- cubic Si (space group Fd3̄m), Si recoil, bonded to 4 Si, 144-atom cell at 0 K, kicked about 3° off [211], 22° from pointing at a bonded neighbour, on a line that passes 0.9 Å from the Si atom 2.2 Å ahead: r2SCAN molecular dynamics (remark: not checked against measurements; may be too low, as the damage wasn't relaxed; from the kinematics of one head-on collision with a free atom) minimum Xe ion energy to give the threshold recoil (for any lasting damage) 25.8 eV, minimum electron energy to give the threshold recoil (for any lasting damage) 165 keV
- SiGe (space group F-43m), recoiling Si atom, bonded to 4 Ge, 144-atom cell at 0 K, kicked about 3° off [110], 38° from pointing at a bonded neighbour, on a line that passes 0.2 Å from the Si atom 3.9 Å ahead: r2SCAN molecular dynamics (remark: not checked against measurements; from the kinematics of one head-on collision with a free atom) minimum Xe ion energy to give the threshold recoil (for any lasting damage) 33.9 eV, minimum electron energy to give the threshold recoil (for any lasting damage) 209 keV